compound & case & functional & remark & lower limit of log10 of the uptake rate on Mo(110) over that on H-terminated SiC (400 °C) & lower limit of log10 of the uptake rate on Mo(110) over that on H-terminated SiC (550 °C) & upper limit of log10 of the uptake rate on Mo(110) over that on H-terminated SiC (400 °C) & upper limit of log10 of the uptake rate on Mo(110) over that on H-terminated SiC (550 °C) \\
\hline
bare Mo(110) versus 4H-SiC(0001), with one H on each top Si atom & initial uptake of MoOCl4 with no inhibitor, under 10 Pa of precursor & transition-state theory on rev-vdW-DF2//r2SCAN+rVV10 (no better than guessing on published processes) & this method missed its lab check on sticking probabilities; first steps on ideal surfaces, not a film's selectivity; the limits are for a further step that takes 1 s or no time; this approach missed its lab check on selectivity; uptake on Mo(110) may be too high & 14.0 & 12.3 & 16.0 & 16.2 \\